Computed values

r2SCAN+rVV10 run on Ir single adatom on one-layer MoS₂, 1.5% biaxial stretch finished: adatom–S bond length (shortest) at the most stable site = 2.22 Å, height h at the preferred adsorption site, above the top atom of the clean surface = 1.12 Å, Bader charge q in the most favorable site = 0.20 e, magnitude of the Hirshfeld atomic spin population N↑ − N↓ of the adatom at the minimum-energy site = 0.59 Bohr magnetons
r2SCAN+rVV10 run on one W atom coadsorbed with 0.25 monolayer of S on Pt(111) (remark: it has partly or wholly broken a bond of the surface; the program warned about an electronic state; the added element's arrangement is assumed) finished: d_min(adatom–S) at the saddle point of the lowest-energy hopping path = 2.13 Å, saddle-point height over the outermost atom of the clean surface, lowest-energy hopping path = 0.16 Å, atoms-in-molecules (AIM) charge at the saddle point of the minimum-barrier hop = 1.55 e, adatom spin moment magnitude (Hirshfeld) at the lowest-barrier hopping saddle point = 0.00 Bohr magnetons